First-principles data

GGA-PBEsol predicts that the body-centred cubic W(110) / melt-quenched TaN / body-centred cubic W(110) structure with a TaN thickness near 5 Å (the lowest in energy of 3 small samples, listed from the bottom up, close-packed rows parallel) (remark: the same calculation in r2SCAN missed its lab check; a learned potential made the glass; the film has reacted with the leads) has a rigid work of separation (at the weakest rigid cut) of 4.72 J/m², a relaxed work of separation (at the weakest rigid cut) of 3.20 J/m², a rigid work of separation (between the lower W and the TaN) of 5.66 J/m² and a rigid work of separation (between the TaN and the upper W) of 6.49 J/m².